A Si atom (bonded to 3 O at 1.66 to 1.67 Å and 1 Hf at 3.08 Å; 1.4 Å from the defect's centre; 2.6 Å into the amorphous SiO2 from the Si/SiO2 interface at the channel's lower face) at an O vacancy (charge 0; 2.6 Å into the amorphous SiO2 from the SiO2/HfO2 interface nearest the channel's lower face) in a stack of HfO2/SiO2/Si(001) was studied in HSE06 ΔSCF (remark: atoms' shifts narrowly missed their lab check; one small model of the interface; the frozen core made Si's shifts 12% too large in test molecules; includes this model's interface dipole), where its core-level Si 2p binding-energy shift (relative to the mean line inside the Si without the defect) equals 1.39 eV.